formula, symmetry, theory, Vzz at the Hg nucleus [×10²¹ V/m²], ηQ(Hg), magnitude of CQ(Hg) [MHz], highest-frequency Hg NQR line [MHz], ηQ(N)
Hg(NO3)(OH), P21/c, r²SCAN+rVV10, -45.6, 0.04, 427, 213, 0.29